DFT results

Task: estimate the rev-vdW-DF2 result for a (0001) surface slab of Pt3Ag2 (about 12 Å thick, with Cu for the outermost Pt).
Answer: density of states within about 0.2 eV of the Fermi level 0.338 states/eV per atom

Task: estimate the DFT-LDA result for an InAl5(110) slab in P4/mmm, #123 (6.3 Å film) (remark: doubtful).
Answer: density of states within about 0.2 eV of the Fermi level 0.445 states/eV per atom

Task: estimate the HSE12 result for a MnIr2Al3(110) slab in P4/mmm, #123 (8.3 Å film).
Answer: density of states within about 0.2 eV of the Fermi level 0.311 states/eV per atom, spin polarisation near the Fermi level -21.40 % and largest spin moment on one atom 4.481 μB

Task: estimate the DFT-LDA result for the (101) surface of VCr2Mn3 in P4/mmm (8.0 Å film).
Answer: density of states within about 0.2 eV of the Fermi level 1.161 states/eV per atom

Q: What does HSE give for a (0001) surface slab of YbAl2Ge2 (about 14 Å thick, with Cd for the outermost Al) (remark: doubtful)?
A: The density of states within about 0.2 eV of the Fermi level is 0.370 states/eV per atom.

Q: What does GGA-PBEsol give for a Sr4Cu2Al3(110) slab in C2/m, #12 (7.8 Å film)?
A: The density of states within about 0.2 eV of the Fermi level is 0.807 states/eV per atom.

Q: What does BEEF-vdW give for a CoPtCu4(11-20) slab in P-3m1, #164 (7.8 Å film)?
A: The density of states within about 0.2 eV of the Fermi level is 0.659 states/eV per atom, the spin polarisation near the Fermi level is -34.44 % and the largest spin moment on one atom is 1.808 μB.

Q: What does r2SCAN+rVV10 give for the (110) surface of CrGeO4 in I41md (8.8 Å film)?
A: The density of states within about 0.2 eV of the Fermi level is 0.283 states/eV per atom, the spin polarisation near the Fermi level is 100 % and the largest spin moment on one atom is 2.135 μB.

Task: estimate the GGA-PBEsol result for the (101) surface of CaCo2Sb2 in I4/mmm (11.8 Å film) (remark: doubtful).
Answer: density of states within about 0.2 eV of the Fermi level 0.833 states/eV per atom, spin polarisation near the Fermi level 25.01 % and largest spin moment on one atom 0.645 μB

Task: estimate the GGA-PBEsol result for a Ta2RuPt(001) slab in C2/m, #12 (9.7 Å film).
Answer: density of states within about 0.2 eV of the Fermi level 0.785 states/eV per atom

Q: What does HSE give for the (110) surface of HfZrBi in I4mm (5.3 Å film) (remark: doubtful)?
A: The density of states within about 0.2 eV of the Fermi level is 0.853 states/eV per atom.

Task: estimate the HSE result for a MoIr5Al4(101) slab in P4/mmm, #123 (8.6 Å film).
Answer: density of states within about 0.2 eV of the Fermi level 0.317 states/eV per atom